{"formula": "Ta(C2H5)Cl4* → Ta(C2H4)Cl4* + H* on the Al-terminated Al3Ta(110) surface", "xc": "rev-vdW-DF2", "remark": "this method puts whole depositions too far uphill", "reaction energy (each species adsorbed separately) [eV]": 0.31}
{"formula": "CNC(CH2)NC* → CH2CNC* + CN* on Ru(0001)", "xc": "rev-vdW-DF2", "remark": "not checked against measurements", "reaction energy (each species adsorbed separately) [eV]": 0.17}
{"formula": "Cu (111), bare", "case": "reaction [C2HN3]H* + RuO4 → [C2HN3]ORuO2(OH)* at a full inhibitor layer of 1,2,4-triazole (bound by triazole → C2H2N3* + ½ H2; 5.4 per nm²), 1.48 nm² cell", "xc": "r²SCAN+rVV10", "remark": "not checked against measurements", "reaction energy (from the separated reactants to the adsorbed products) [eV]": -2.05}
{"formula": "surface reaction cyclo[C(O)CCHCHCHCCH2CH2](a) → CCHCHCHCCH2CH2CO(a) on the Rh(211) facet", "xc": "rev-vdW-DF2", "remark": "not checked against measurements", "reaction energy (each species adsorbed separately) [eV]": -0.37}
{"formula": "amorphous SiO2 with 4.1 OH/nm²", "case": "reaction O-H* + SiMe3Cl → O-SiMe3* + HCl (SiMe3Cl = chlorotrimethylsilane), 1.45 nm² cell", "xc": "HSE06-D3(BJ)//r²SCAN+rVV10", "remark": "not checked against measurements; one patch of a glass that a learned potential made; the slab has a lower form", "reaction energy (from the separated reactants to the adsorbed products) [eV]": -0.66, "reaction energy (from the separated reactants to the separated products) [eV]": -0.32, "desorption energy of the gaseous product [eV]": 0.34}
{"formula": "reaction Ni(CO)* → Ni* + CO* on Ni/Si-terminated NiSi(111) precovered with 13.0 Si per nm²", "case": "1.16 nm² cell", "xc": "RPBE//rev-vdW-DF2", "remark": "this method puts whole depositions too far uphill", "reaction energy (each species adsorbed separately) [eV]": 1.14}
{"formula": "CH3NC* → CH2NC* + H* step on the Si-terminated RhSi(011) slab (MnP prototype, axes b < a < c)", "xc": "r²SCAN+rVV10//rev-vdW-DF2", "remark": "not checked against measurements", "reaction energy (each species adsorbed separately) [eV]": 0.04}
{"formula": "hydroxylated monoclinic ZrO2(-111), with 2.3 terminal OH, 2.3 bridging OH and 2.3 H2O per nm²", "case": "reaction O-H* + Hf(NEtMe)4 → O-Hf(NEtMe)3* + HNEtMe (first ligand exchange), 1.33 nm² cell", "xc": "RPBE//r²SCAN+rVV10", "remark": "not checked against measurements", "reaction energy (from the separated reactants to the separated products) [eV]": -0.31, "reaction energy (from the separated reactants to the separated products, at the best site found) [eV]": 0.08, "reaction energy (from the separated reactants to the adsorbed products, before desorption) [eV]": 0.82, "desorption energy of the gaseous product [eV]": -1.13}
{"formula": "amorphous phase of Si3N4", "case": "reaction Si-N + HCl → Si-Cl + H-N of one molecule with one Si-N bond, lowest found in a search over such bonds", "xc": "r²SCAN+rVV10", "remark": "this method missed its lab check on reaction energies; a learned potential made the glass; the attacked bond doesn't fully break", "reaction energy (from the free gas and the empty glass, negative if favourable) [eV]": -0.13}
{"formula": "CH3C(a) → CH3(a) + C(a) on a tetragonal MoSi2(112) slab terminated by Si", "xc": "optB88-vdW//rev-vdW-DF2", "remark": "not checked against measurements; the surface itself rearranges", "reaction energy (each species adsorbed separately) [eV]": 0.46}
{"formula": "a-SiBCN containing 8 at.% H (Si28B24N54C8H10 cell)", "case": "reaction B-N + H2O → B-OH + H-N of one molecule with one B-N bond, at one 1.46 Å bond picked for a low transition state, with the attacked B bonded to 2 N and 1 C, and the leaving N to 1 B and 2 Si at angles of 109° and 114° to the bond", "xc": "r²SCAN+rVV10", "remark": "this method missed its lab check on reaction energies; the glass is a bond-switching model; this glass's gap and easiest reactions may be those of defects; the attacked bond doesn't fully break", "reaction energy (from the free gas and the empty glass, negative if favourable) [eV]": -0.98}
{"formula": "the reaction SiI3* → SiI2* + I* on Ni-terminated δ-Ni2Si(100) (axes b < a < c)", "xc": "rev-vdW-DF2", "remark": "not checked against measurements; a bond is so stretched that an adsorbate may be little more than its pieces", "reaction energy (each species adsorbed separately) [eV]": -0.88}
{"formula": "reaction Ir(Me-amd)(CO)* → Ir(Me-amd)* + CO* on Al/Ir-terminated IrAl(110)", "case": "Me-amd: N,N'-dimethylacetamidinate", "xc": "rev-vdW-DF2", "remark": "this method puts whole depositions too far uphill", "reaction energy (each species adsorbed separately) [eV]": 0.47}
{"formula": "Mo (110), bare", "case": "reaction MoF6 → MoF4* + F* + F* (in which further bonds part too), 1.12 nm² cell", "xc": "RPBE//r²SCAN+rVV10", "remark": "not checked against measurements; other bonds change too", "reaction energy (from the separated reactants to the adsorbed products, with the surface annealed) [eV]": -3.54}
{"formula": "hydroxylated monoclinic HfO2(-111), with 2.3 terminal OH and 2.3 bridging OH per nm²", "case": "reaction O-Hf(NEtMe)3* → O-HfH(NEtMe)2* + MeN=CHMe (β-hydride elimination; following O-H* + Hf(NEtMe)4 → O-Hf(NEtMe)3* + HNEtMe; the grafted Hf is bonded to two O of the surface), 1.31 nm² cell", "xc": "HSE06-D3(BJ)//r²SCAN+rVV10", "remark": "not checked against measurements", "reaction energy (to the separated products) [eV]": 2.25, "reaction energy (to the separated products, at the best site found) [eV]": 1.96, "reaction energy (to the adsorbed products, before desorption) [eV]": 1.79, "desorption energy of the gaseous product [eV]": 0.46}
{"formula": "clean TiN(100)", "case": "reaction MoF6 → MoF5* + F* at a full inhibitor layer of pyridine (bound by pyridine → C5H4N* + ½ H2; 4.5 per nm²), 1.78 nm² cell", "xc": "optB88-vdW//r²SCAN+rVV10", "remark": "not checked against measurements", "reaction energy (from the separated reactants to the adsorbed products) [eV]": -2.06}
{"formula": "amorphous TiO2 with 4.1 OH per nm²", "case": "reaction [C4H9S]* + Ti(NMe2)4 → NMe2* + [C4H9S]Ti(NMe2)3 (Ti(NMe2)4 = tetrakis(dimethylamido)titanium) at a full inhibitor layer of butanethiol (bound by BuSH + OH* → C4H9S* + H2O; 2.7 per nm²), less one molecule per cell,, 1.46 nm² cell", "xc": "r²SCAN+rVV10", "remark": "not checked against measurements; one patch of a glass that a learned potential made", "reaction energy (from the separated reactants to the separated products) [eV]": 0.07}
{"formula": "bare bixbyite In2O3(111)", "case": "reaction HfCl4 → HfCl3* + Cl* (dissociative adsorption), 1.78 nm² cell", "xc": "ωB97M-V//r²SCAN+rVV10", "remark": "not checked against measurements", "reaction energy (from the separated reactants to the product, at the best site found) [eV]": -3.80}
{"formula": "the reaction SiHN(CH3)2* → N(CH3)2* + SiH* on Si/Ti-terminated C54-TiSi2(131) (axes a < b < c)", "xc": "optB88-vdW//rev-vdW-DF2", "remark": "not checked against measurements", "reaction energy (each species adsorbed separately) [eV]": 0.05}
{"formula": "W (110), bare", "case": "reaction C6H18NSi2* + H2O → SiMe3(NHSiMe3) + OH* at a full inhibitor layer of hexamethyldisilazane (bound by SiMe3(NHSiMe3) → Si2C6H18N* + ½ H2; 2.0 per nm²), 1.48 nm² cell", "xc": "optB88-vdW//r²SCAN+rVV10", "remark": "r2SCAN+rVV10 missed its lab check on layers' densities and losses; some of the layer's molecules broke further as it was packed", "reaction energy (from the separated reactants to the adsorbed products) [eV]": -1.25, "reaction energy (from the separated reactants to the separated products) [eV]": -0.06, "reaction energy (from the separated reactants to the separated products, with the surface annealed) [eV]": -0.38, "desorption energy of the gaseous product [eV]": 1.18}
{"formula": "the reaction TaNBr* + H* → TaN* + HBr* on N-terminated ε-TaN(10-11)", "xc": "optB88-vdW//rev-vdW-DF2", "remark": "this method puts whole depositions too far uphill", "reaction energy (each species adsorbed separately) [eV]": 2.75}
{"formula": "the reaction CCCCC* → CCC* + C2* on Al/Rh-terminated RhAl(110)", "xc": "optB88-vdW//rev-vdW-DF2", "remark": "not checked against measurements", "reaction energy (each species adsorbed separately) [eV]": 0.40}
{"formula": "amorphous phase of Al2O3", "case": "reaction Al-O + HBr → Al-Br + H-O of one molecule with one Al-O bond, at one 1.88 Å bond picked for a low transition state, with the attacked Al bonded to 5 O, and the leaving O to 3 Al at angles of 94° and 131° to the bond", "xc": "rev-vdW-DF2 on r²SCAN+rVV10 geometries", "remark": "the same calculation in r2SCAN+rVV10 missed its lab check on reaction energies; a learned potential made the glass; other bonds change too; the search is unsure in glasses with a metal; the molecule falls apart with no barrier; the attacked bond doesn't fully break", "reaction energy (from the free gas and the empty glass, negative if favourable) [eV]": 0.15}
{"formula": "the reaction Ir(CH2CHCH2)(CO)3* → Ir(CO)3* + CH2CHCH2* on Ir(211)", "xc": "optB88-vdW//rev-vdW-DF2", "remark": "this method puts whole depositions too far uphill", "reaction energy (each species adsorbed separately) [eV]": -2.44}
{"formula": "amorphous SiOₓ with x = 1.5 (modelled as Si44O66)", "case": "reaction Si-Si + HF → Si-F + H-Si of one molecule with one Si-Si bond, mean over 3 typical bonds", "xc": "r²SCAN on r²SCAN+rVV10 geometries", "remark": "the same calculation in r2SCAN+rVV10 missed its lab check on reaction energies; the glass is a bond-switching model", "reaction energy (from the free gas and the empty glass, negative if favourable) [eV]": -0.62}
{"formula": "SiH3CH3(a) → SiH2CH3(a) + H(a) on CoSi(100)-Co/Si", "xc": "rev-vdW-DF2", "remark": "not checked against measurements", "reaction energy (each species adsorbed separately) [eV]": -0.27}
{"formula": "Pt (111), bare", "case": "reaction Ru(tmm)(CO)3 → C7H5O3Ru* + H* (by C-H scission; Ru(tmm)(CO)3 = tricarbonyl(trimethylenemethane)ruthenium) at a full inhibitor layer of aniline (bound by aniline → aniline*; 1.8 per nm²), 1.67 nm² cell", "xc": "rev-vdW-DF2//r²SCAN+rVV10", "remark": "not checked against measurements; no path to this product was searched; the inhibitors move aside, over an unknown barrier", "reaction energy (from the separated reactants to the adsorbed products) [eV]": -1.59}
{"formula": "bare Si0.5Ge0.5(100) slab whose surface dimers are buckled with p(2×2) periodicity", "case": "reaction Si2H6 → SiH2(SiH3)* + H*, 1.22 nm² cell", "xc": "rev-vdW-DF2//r²SCAN+rVV10", "remark": "not checked against measurements; one random arrangement of the alloy", "reaction energy (from the separated reactants to the adsorbed products) [eV]": -1.55}
{"formula": "CH3CCH_ads → CH3CC_ads + H_ads on aluminum-terminated theta-phase CuAl2(001)", "xc": "optB88-vdW//rev-vdW-DF2", "remark": "not checked against measurements; the surface itself rearranges", "reaction energy (each species adsorbed separately) [eV]": 0.83}
{"formula": "HCHO* → CH2* + O* on Ru/Si-terminated RuSi(110) with the CsCl structure", "xc": "optB88-vdW//rev-vdW-DF2", "remark": "not checked against measurements", "reaction energy (each species adsorbed separately) [eV]": -0.22}
{"formula": "RuF5* → RuF4* + F* on the Al-terminated RuAl(100) surface", "xc": "RPBE//rev-vdW-DF2", "remark": "this method puts whole depositions too far uphill", "reaction energy (each species adsorbed separately) [eV]": -1.83}
{"formula": "amorphous Ta2O5 with 4.7 OH per nm²", "case": "reaction Hf(NO3)4 → Hf(NO3)3* + NO3* (with one of the surface's OH pulled off it and onto the Hf), 1.27 nm² cell", "xc": "optB88-vdW//r²SCAN+rVV10", "remark": "not checked against measurements; one patch of a glass that a learned potential made; the slab has a lower form", "reaction energy (from the separated reactants to the adsorbed products) [eV]": -1.84}